DFT results

compound & case & functional & remark & result \\
\hline
pristine TiC(100) & ordered monolayer of the thiol C4H10S (R-SH → RS* + ½ H2, R = butyl) & optB88-vdW on rev-vdW-DF2 geometries & this kind of calculation missed its lab check & most favourable monolayer density in terms of energy per molecule (of 3.57, 4.29 and 5.36) 3.57 molecules/nm² \\
(100) face of bare copper & ordered monolayer of the sulfonic acid C10H5F17O3S (R-SO3H → RSO3* + ½ H2, R = 1H,1H,2H,2H-perfluorodecyl) & r2SCAN+rVV10 on rev-vdW-DF2 geometries & this kind of calculation missed its lab check & most favourable monolayer density in terms of energy per molecule (of 2.25, 2.63 and 3.16) 2.63 molecules/nm² \\
pristine (001) facet of monoclinic-phase WO₃ & ordered monolayer of the carboxylic acid C12H22O2 (R-COOH → RCOO* + H*, R = undec-10-enyl, H* on a surface anion) & rev-vdW-DF2 & this kind of calculation missed its lab check; at one density or more, protons moved, so the layer isn't quite the equation's product & energetically most favourable coverage on a per-molecule basis, of 1.84 and 3.69 3.69 molecules/nm² \\
bare tetragonal SrTiO3(001), SrO-ended & ordered monolayer of the thiol C10H5F17S (R-SH → RS* + H*, R = 1H,1H,2H,2H-perfluorodecyl, H* on a surface anion) & optB88-vdW on rev-vdW-DF2 geometries & this kind of calculation missed its lab check & most favourable monolayer density in terms of energy per molecule (of 1.65, 2.2 and 3.3) 1.65 molecules/nm² \\